First-principles data

crystal; symmetry; case; method; result
TiTa₂NbC₄(112̄0); R3m, No. 160; 4.7-Å-thick slab; GGA-PBE; "mean nearest-neighbour (NN) spacing 2.153 Å; film thickness measured between the outermost atomic centers 3.236 Å; minimum interatomic distance 2.091 Å"
Ti₅CN₄(010); Immm, No. 71; 8.5-Å-thick slab; GGA-PBE; "mean nearest-neighbour (NN) spacing 2.045 Å; film thickness measured between the outermost atomic centers 6.543 Å; minimum interatomic distance 1.952 Å"
MnSb₄; -; thin film exposing the (110) face, ca. 8 Å thick, outermost antimony exchanged for bismuth; GGA-PBE; "mean nearest-neighbour (NN) spacing 2.738 Å; thickness excluding van der Waals radii 7.675 Å; substituent–host nearest-neighbor distance in the film 2.817 Å"
NaCl-type YBi(001); -; 12.7-Å-thick slab; GGA-PBE; "mean nearest-neighbour (NN) spacing 3.122 Å; film thickness measured between the outermost atomic centers 9.838 Å; minimum interatomic distance 3.070 Å"
SnSi₃C₄(112̄0); P3m1, No. 156; 4.8-Å-thick slab; GGA-PBEsol; "mean nearest-neighbour (NN) spacing 1.853 Å; film thickness measured between the outermost atomic centers 3.792 Å; minimum interatomic distance 1.765 Å"
rock-salt NbC; Fm-3m; (001) surface, 6.7 Å film; GGA-PBE; "mean nearest-neighbour (NN) spacing 2.171 Å; film thickness measured between the outermost atomic centers 4.625 Å; minimum interatomic distance 2.092 Å"
beta-Sn₃N₄(0001); -; 8.7-Å-thick slab; GGA-PBE; "mean nearest-neighbour (NN) spacing 2.031 Å; film thickness measured between the outermost atomic centers 7.701 Å; minimum interatomic distance 1.973 Å"
Fe₃Si(110); Fm3̄m, No. 225; 3.9-Å-thick slab; GGA-PBEsol; "mean nearest-neighbour (NN) spacing 2.384 Å; film thickness measured between the outermost atomic centers 2.220 Å; minimum interatomic distance 2.382 Å"
LiCa2Mg; Fm-3m; (110) surface, 8.4 Å film; GGA-PBE; "mean nearest-neighbour (NN) spacing 3.335 Å; film thickness measured between the outermost atomic centers 5.413 Å; minimum interatomic distance 3.327 Å"
Lu(0001); P6₃/mmc, No. 194; 16.4-Å-thick slab; GGA-PBE; "mean nearest-neighbour (NN) spacing 3.385 Å; film thickness measured between the outermost atomic centers 13.65 Å; minimum interatomic distance 3.372 Å"
HfTiS₂Se₂; Pm, No. 6; two-dimensional crystal, layer count 1; PBE+D3(BJ); "mean nearest-neighbour (NN) spacing 2.497 Å; thickness excluding van der Waals radii 3.201 Å; lattice parameter along the a axis 3.562 Å; length of lattice vector b 6.164 Å"
Ga₂AlAs₃(010); Imm2, No. 44; 18.1-Å-thick slab; GGA-PBEsol; "mean nearest-neighbour (NN) spacing 2.452 Å; film thickness measured between the outermost atomic centers 16.55 Å; minimum interatomic distance 2.432 Å"
beta-InGaO₃(100); -; 19.1-Å-thick slab; GGA-PBEsol; "mean nearest-neighbour (NN) spacing 1.905 Å; film thickness measured between the outermost atomic centers 16.99 Å; minimum interatomic distance 1.822 Å"
hexagonal La2O3; P-3m1; (0001) surface, 18.6 Å film; GGA-PBE; "mean nearest-neighbour (NN) spacing 2.440 Å; film thickness measured between the outermost atomic centers 16.66 Å; minimum interatomic distance 2.357 Å"
RuNiGe2; Pmn21; (010) surface, 11.2 Å film; r²SCAN; "mean nearest-neighbour (NN) spacing 2.394 Å; film thickness measured between the outermost atomic centers 10.17 Å; minimum interatomic distance 2.354 Å"
PtNiGe(100); Pmmn, No. 59; 7.0-Å-thick slab; GGA-PBEsol; "mean nearest-neighbour (NN) spacing 2.359 Å; film thickness measured between the outermost atomic centers 6.128 Å; minimum interatomic distance 2.296 Å"